Calculated properties

Calculations on stannite-type copper zinc tin sulphide with r²SCAN yield a mean linear thermal expansion at 300 K of 9.7 ppm/K, a mean linear thermal expansion from 300 to 1000 K of 10.6 ppm/K, a fully quasi harmonic thermal expansion at 300 K of 10.1 ppm/K, a mean Gruneisen parameter at 300 K of 1.15, a thermal pressure at 300 K of 2.2 MPa/K and a zero point swelling of 0.59 % of volume.
With r²SCAN+rVV10, we obtain for moncheite (platinum ditelluride) a mean linear thermal expansion at 300 K of 11.7 ppm/K, a fully quasi harmonic thermal expansion at 300 K of 13.9 ppm/K, an electrons part of thermal expansion of -0.1 ppm/K, a mean Gruneisen parameter at 300 K of 0.96, a thermal pressure at 300 K of 1.6 MPa/K and a zero point swelling of 0.24 % of volume. Measurements on it find a linear thermal expansion coefficient of 27 10⁻⁶/K (Cd(OH)2 type, powder, along c, 293 to 864 K, high-temperature X-ray diffraction).
With r²SCAN+U, we obtain for orthorhombic GdVO3 a mean linear thermal expansion at 300 K of 7.1 ppm/K, a mean linear thermal expansion from 300 to 1000 K of 8.4 ppm/K, a fully quasi harmonic thermal expansion at 300 K of 7.3 ppm/K, a mean Gruneisen parameter at 300 K of 1.44, a thermal pressure at 300 K of 4.0 MPa/K and a zero point swelling of 0.66 % of volume.
Calculations on double perovskite barium nickel tungstate with r²SCAN+U yield a mean linear thermal expansion at 300 K of 10.3 ppm/K, a mean linear thermal expansion from 300 to 1000 K of 11.5 ppm/K, a fully quasi harmonic thermal expansion at 300 K of 11.0 ppm/K, a mean Gruneisen parameter at 300 K of 1.74, a thermal pressure at 300 K of 4.4 MPa/K and a zero point swelling of 0.68 % of volume.
With r²SCAN, we obtain for Ge2 La1 Rh1 [Cmcm] a mean linear thermal expansion at 300 K of 10.0 ppm/K, a mean linear thermal expansion from 300 to 1000 K of 10.4 ppm/K, a fully quasi harmonic thermal expansion at 300 K of 10.6 ppm/K, a mean Gruneisen parameter at 300 K of 1.62, a thermal pressure at 300 K of 3.1 MPa/K and a zero point swelling of 0.33 % of volume.
Calculations on YScO3 [Ibca] with r²SCAN yield a mean linear thermal expansion at 300 K of 7.6 ppm/K, a mean linear thermal expansion from 300 to 1000 K of 9.0 ppm/K, a fully quasi harmonic thermal expansion at 300 K of 7.9 ppm/K, a mean Gruneisen parameter at 300 K of 1.49, a thermal pressure at 300 K of 3.6 MPa/K and a zero point swelling of 0.70 % of volume.
Calculations on In3AlP4 [P-43m] with r²SCAN yield a mean linear thermal expansion at 300 K of 4.6 ppm/K, a mean linear thermal expansion from 300 to 1000 K of 5.4 ppm/K, a fully quasi harmonic thermal expansion at 300 K of 4.7 ppm/K, a mean Gruneisen parameter at 300 K of 0.67, a thermal pressure at 300 K of 1.0 MPa/K and a zero point swelling of 0.42 % of volume.
Calculations on calcium ferrite-type magnesium aluminium oxide with r²SCAN yield a mean linear thermal expansion at 300 K of 8.8 ppm/K, a mean linear thermal expansion from 300 to 1000 K of 10.9 ppm/K, a fully quasi harmonic thermal expansion at 300 K of 9.2 ppm/K, a mean Gruneisen parameter at 300 K of 1.68, a thermal pressure at 300 K of 5.5 MPa/K and a zero point swelling of 1.03 % of volume. As measured, MgAl2O4 (spinel, Fd-3m) has a linear thermal expansion coefficient of 7.6 10⁻⁶/K and a Grüneisen parameter of 1.403 (single crystal, 298 K, thermodynamic, with Hill average bulk modulus).
With r²SCAN, we obtain for full-Heusler Pd2MnSn a mean linear thermal expansion at 300 K of 16.0 ppm/K, a mean linear thermal expansion from 300 to 1000 K of 16.4 ppm/K, a fully quasi harmonic thermal expansion at 300 K of 18.1 ppm/K, an electrons part of thermal expansion of 0.1 ppm/K, a mean Gruneisen parameter at 300 K of 2.66 and a thermal pressure at 300 K of 6.6 MPa/K.
Calculations on ZnS [P3m1] with r²SCAN yield a mean linear thermal expansion at 300 K of 7.4 ppm/K, a mean linear thermal expansion from 300 to 1000 K of 8.3 ppm/K, a fully quasi harmonic thermal expansion at 300 K of 7.6 ppm/K, a mean Gruneisen parameter at 300 K of 0.90, a thermal pressure at 300 K of 1.7 MPa/K and a zero point swelling of 0.53 % of volume. Measurements on ZnS (phase not stated) find a Grüneisen parameter of 0.75 (high-temperature value, thermal expansion). Measurements on ZnS (zincblende, F-43m) find a linear thermal expansion coefficient of 6.4 10⁻⁶/K (293 K).
With r²SCAN, we obtain for chalcopyrite BeSnAs2 [I-42d] a mean linear thermal expansion at 300 K of 6.4 ppm/K, a mean linear thermal expansion from 300 to 1000 K of 7.6 ppm/K, a fully quasi harmonic thermal expansion at 300 K of 6.6 ppm/K, a mean Gruneisen parameter at 300 K of 0.79, a thermal pressure at 300 K of 1.3 MPa/K and a zero point swelling of 0.59 % of volume.
With r²SCAN, we obtain for NiSi2 [Fm-3m] a mean linear thermal expansion at 300 K of 9.9 ppm/K, a mean linear thermal expansion from 300 to 1000 K of 11.1 ppm/K, a fully quasi harmonic thermal expansion at 300 K of 10.3 ppm/K, a mean Gruneisen parameter at 300 K of 1.72, a thermal pressure at 300 K of 4.7 MPa/K and a zero point swelling of 0.72 % of volume. Experiment gives it a linear thermal expansion coefficient of 12.06 10⁻⁶/K.